Computed values

Formula; Symmetry; System; Theory; Remark; Electron affinity [eV]; observed
(100) Al3As2Sb surface; Imm2; 6.2 Å film; DFT-PBEsol; -; 5.12; -
BiSbTe3; R3m; 2D form, 1 layer; r²SCAN+D4; doubtful; 4.20; -
(010) SnGe4Se2Te3 surface; Cm; 4.1 Å film; DFT-PBEsol; -; 4.03; -
monoclinic HfO2; P21/c; (001) surface, 10.5 Å film; DFT-PBE; -; 2.89; HfO2 (phase not stated): electron affinity 2.5 eV
(11-20) Ga5N2P2As surface; R3m; 3.6 Å film; DFT-r2SCAN; -; 3.36; -
(11-20) SnGe3 surface; R3m; 10.6 Å film, hydrogen-capped; DFT-PBE; -; 4.03; -
Sb4Se3Te3; C2/m; 2D form, 1 layer; rev-vdW-DF2; -; 4.76; -
(11-20) Y3LaO6 surface; P3m1; 5.6 Å film; HSE06+D3(BJ); -; 1.14; -
(010) silver copper sulfide surface; Cmcm; 13.5 Å film; revPBE+D3(BJ); -; 4.36; -
zinc metastannate; -; (001)-oriented film, about 12 Å thick, with S for the outermost O; DFT-r2SCAN; -; 5.56; -
(100) Mg5Se2Te3 surface; C2/m; 18.3 Å film; PBEsol+D3; -; 3.99; -
(010) AlGaAsP surface; Cm; 5.9 Å film; DFT-r2SCAN; -; 4.92; -
wurtzite MgSe; P63mc; (11-20) surface, 8.4 Å film; DFT-PBEsol; -; 3.52; -
silicon phosphide; -; 2D form; DFT-HSE06; -; 3.63; -
(100) Cd2SeTe surface; Pmn21; 6.7 Å film; DFT-PBEsol; -; 3.87; -
Al8Te2Se3S3; Cm; 2D form, 2 layers; vdW-DF-C09; doubtful; 3.85; -